Simulation summary

clean Cu(111), reaction HfCl4 → HfCl3* + Cl* at a full inhibitor layer of butyltrihydroxysilane (bound by Si(nBu)(OH)3 → SiC4H11O3* + ½ H2; 5.4 per nm²), A = 1.48 nm², P = 10 Pa by transition-state theory on optB88-vdW//r2SCAN+rVV10 (remark: not checked against measurements; from a constrained structure, not a true saddle; includes a rearrangement of the surface; other bonds change too; the product can fall back, so it assumes a further step that takes 1 s; the reference layer relaxed to a lower form; the top may be a constrained point on the way into the layer; with estimated vibrations) -> log10 of the site-normalized net reaction rate in s⁻¹ at 150 °C, with competing channels neglected -18.5, log10 of the site-normalized net reaction rate in s⁻¹ at 250 °C, with competing channels neglected -17.2, log10 of the site-normalized net reaction rate in s⁻¹ at 350 °C, with competing channels neglected -16.4
amorphous SiO2 with 4.1 OH per nm², reaction O-H* + Ru(EtCp)(dmpd) → O-Ru(EtCp)* + Hdmpd (Ru(EtCp)(dmpd) = (2,4-dimethylpentadienyl)(ethylcyclopentadienyl)ruthenium) at a full inhibitor layer of (dimethylamino)trimethylsilane (bound by SiMe3(NMe2) + H* → SiC3H9* + C2H7N; 2.8 per nm²), less one molecule per cell,, 1.45 nm² cell, gas at 10 Pa by transition-state theory on optB88-vdW//r2SCAN+rVV10 (remark: not checked against measurements; from a constrained structure, not a true saddle; one patch of a glass that a learned potential made; the slab has a lower form; the top may be a constrained point on the way into the layer; with estimated vibrations) -> log10 of the site-normalized net reaction rate in s⁻¹ at 150 °C, with competing channels neglected -11.9, log10 of the site-normalized net reaction rate in s⁻¹ at 250 °C, with competing channels neglected -10.1, log10 of the site-normalized net reaction rate in s⁻¹ at 350 °C, with competing channels neglected -8.8
bare (100) face of TiN, reaction [C3H7O]* + MoCl5 → Cl* + [C3H7O]MoCl4 at a full inhibitor layer of isopropanol (bound by iPrOH → C3H7O* + ½ H2; 5.0 per nm²), A = 1.78 nm², P = 10 Pa by transition-state theory on r2SCAN+rVV10 (remark: not checked against measurements; each molecule is taken to wait as the bound ion; from a constrained structure, not a true saddle; the adsorbed precursor is ionized, so this holds only at about one per cell; the final products' energy is unknown; with estimated vibrations) -> log10 of the site-normalized net reaction rate in s⁻¹ at 250 °C, with competing channels neglected -14.4, log10 of the site-normalized net reaction rate in s⁻¹ at 400 °C, with competing channels neglected -8.8, log10 of the site-normalized net reaction rate in s⁻¹ at 550 °C, with competing channels neglected -5.9
amorphous HfO₂ with 6.7 OH·nm⁻² following the surface reaction O-H* + Ru(cymene)(chd) → O-Ru(cymene)(chd·H)*, reaction Ru(cymene)(chd·H)* + H2 → Ru(chd·H)(H2)* + cymene (with the co-reactant's H-H bond parted), A = 1.19 nm², P = 10 Pa by transition-state theory on optB88-vdW//r2SCAN+rVV10 (remark: not checked against measurements; a lower path may exist; a structure isn't fully relaxed; crowded by its periodic images; one patch of a glass that a learned potential made; the saddle may be that of another motion; with estimated vibrations) -> log10 of the site-normalized net reaction rate in s⁻¹ at 150 °C, with competing channels neglected -10.5, log10 of the site-normalized net reaction rate in s⁻¹ at 250 °C, with competing channels neglected -7.7, log10 of the site-normalized net reaction rate in s⁻¹ at 350 °C, with competing channels neglected -5.8, log10 of the site-normalized net reaction rate in s⁻¹ at 450 °C, with competing channels neglected -4.4
bare W(110), reaction HfCp(NMe2)3 → C11H22HfN3* + H* (by C-H scission; HfCp(NMe2)3 = (cyclopentadienyl)tris(dimethylamido)hafnium) at a full inhibitor layer of benzenethiol (bound by PhSH → C6H5S* + ½ H2; 2.0 per nm²), less one molecule per cell,, 1.48 nm² cell, gas at 10 Pa by transition-state theory on r2SCAN+rVV10 (remark: not checked against measurements; with estimated vibrations) -> log10 of the site-normalized net reaction rate in s⁻¹ at 150 °C, with competing channels neglected 4.1, log10 of the site-normalized net reaction rate in s⁻¹ at 250 °C, with competing channels neglected 4.1, log10 of the site-normalized net reaction rate in s⁻¹ at 350 °C, with competing channels neglected 4.0
AlN(0001), with NH2 on three in four of the top Al atoms and NH3 on the rest, carrying the product of N-H* + Mo(NMe2)4 → N-Mo(NMe2)3* + HNMe2, reaction Mo(NMe2)3* + H2 → MoH(NMe2)2* + HNMe2, A = 1.00 nm², P = 10 Pa by transition-state theory on r2SCAN+rVV10 (remark: not checked against measurements; the polar slab has an unscreened field; the precursor's own reaction is doubtful; the reference surface relaxed to a lower form) -> log10 of the site-normalized net reaction rate in s⁻¹ at 150 °C, with competing channels neglected -12.0, log10 of the site-normalized net reaction rate in s⁻¹ at 250 °C, with competing channels neglected -9.2, log10 of the site-normalized net reaction rate in s⁻¹ at 350 °C, with competing channels neglected -7.3, log10 of the site-normalized net reaction rate in s⁻¹ at 450 °C, with competing channels neglected -6.0
OH-terminated amorphous Al₂O₃ (7.2 OH nm⁻²), reaction O-[C3H9Si]* + WOCl4 → O-WOCl3* + [C3H9Si]Cl at a full inhibitor layer of (dimethylamino)trimethylsilane (bound by SiMe3(NMe2) + H* → SiC3H9* + C2H7N; 2.7 per nm²), less one molecule per cell,, A = 1.11 nm², P = 10 Pa by transition-state theory on ωB97M-V//r2SCAN+rVV10 (remark: not checked against measurements; one patch of a glass that a learned potential made; the slab has a lower form; with estimated vibrations) -> log10 of the site-normalized net reaction rate in s⁻¹ at 250 °C, with competing channels neglected -0.5, log10 of the site-normalized net reaction rate in s⁻¹ at 400 °C, with competing channels neglected -0.2, log10 of the site-normalized net reaction rate in s⁻¹ at 550 °C, with competing channels neglected -0.3
clean Pt(111), reaction C2H5O* + H2O → EtOH + OH* at a full inhibitor layer of ethanol (bound by EtOH → C2H5O* + ½ H2; 4.2 per nm²), A = 1.67 nm², P = 10 Pa by transition-state theory on optB88-vdW//r2SCAN+rVV10 (remark: r2SCAN+rVV10 missed its lab check on layers' densities and losses; other bonds change too; the loss may only thin the layer) -> log10 of the site-normalized net reaction rate in s⁻¹ at 150 °C, with competing channels neglected -6.8, log10 of the site-normalized net reaction rate in s⁻¹ at 250 °C, with competing channels neglected -5.2, log10 of the site-normalized net reaction rate in s⁻¹ at 350 °C, with competing channels neglected -4.1, log10 of the site-normalized net reaction rate in s⁻¹ at 450 °C, with competing channels neglected -3.3
clean Ru(0001), reaction RuCpEt(CO)2 → Ru(C5H5)Et(CO)* + CO* (RuCpEt(CO)2 = dicarbonyl(cyclopentadienyl)(ethyl)ruthenium) at a full inhibitor layer of butanethiol (bound by BuSH → C4H9S* + ½ H2; 5.7 per nm²), less one molecule per cell,, A = 1.57 nm², P = 10 Pa by transition-state theory on r2SCAN+rVV10 (remark: not checked against measurements; from a constrained structure, not a true saddle; the inhibitors move aside, over an unknown barrier; the top may be a constrained point on the way into the layer; with estimated vibrations) -> log10 of the site-normalized net reaction rate in s⁻¹ at 150 °C, with competing channels neglected -11.8, log10 of the site-normalized net reaction rate in s⁻¹ at 250 °C, with competing channels neglected -10.0
wurtzite CoO(0001) with 5.7 bridging OH per nm² (a model of cobalt's native oxide), reaction MoCl5 → MoCl4* + Cl* at a full inhibitor layer of 3-hexyne (bound by hexyne + H* → C6H11*; 2.8 per nm²), 1.40 nm² cell, gas at 10 Pa by transition-state theory on rev-vdW-DF2//r2SCAN+rVV10 (remark: not checked against measurements; from a constrained structure, not a true saddle; its electronic state is in doubt; the adsorbed precursor is ionized, so this holds only at about one per cell; the product can fall back, so it assumes a further step that takes 1 s; this method nearly closes the oxide's gap; with estimated vibrations) -> log10 of the site-normalized net reaction rate in s⁻¹ at 250 °C, with competing channels neglected -8.9, log10 of the site-normalized net reaction rate in s⁻¹ at 400 °C, with competing channels neglected -9.9, log10 of the site-normalized net reaction rate in s⁻¹ at 550 °C, with competing channels neglected -10.5
amorphous MoO₃, OH coverage 4.1 nm⁻² (native MoOx model), reaction Ru(tmm)(CO)3 → Ru(tmm)(CO)2* + CO (Ru(tmm)(CO)3 = tricarbonyl(trimethylenemethane)ruthenium), A = 1.46 nm², P = 10 Pa by transition-state theory on rev-vdW-DF2//r2SCAN+rVV10 (remark: this method missed its lab check on sticking probabilities; an approximate top, which may be no true saddle; its electronic state is in doubt; one patch of a glass that a learned potential made) -> log10 of the site-normalized net reaction rate in s⁻¹ at 150 °C, with competing channels neglected -10.6, log10 of the site-normalized net reaction rate in s⁻¹ at 250 °C, with competing channels neglected -8.5, log10 of the site-normalized net reaction rate in s⁻¹ at 350 °C, with competing channels neglected -7.1, log10 of the site-normalized net reaction rate in s⁻¹ at 450 °C, with competing channels neglected -6.0
bare WC(0001), ending in W, reaction Ru(tmm)(CO)3 → Ru(tmm)(CO)2* + CO* (Ru(tmm)(CO)3 = tricarbonyl(trimethylenemethane)ruthenium) at a full inhibitor layer of (dimethylamino)trimethylsilane (bound by SiMe3(NMe2) → SiC4H12N* + CH3*; 1.1 per nm²), 0.88 nm² cell, gas at 10 Pa by transition-state theory on optB88-vdW//r2SCAN+rVV10 (remark: not checked against measurements; the product can fall back, so it assumes a further step that takes 1 s; with estimated vibrations) -> log10 of the site-normalized net reaction rate in s⁻¹ at 150 °C, with competing channels neglected 2.4, log10 of the site-normalized net reaction rate in s⁻¹ at 250 °C, with competing channels neglected 2.0, log10 of the site-normalized net reaction rate in s⁻¹ at 350 °C, with competing channels neglected 1.8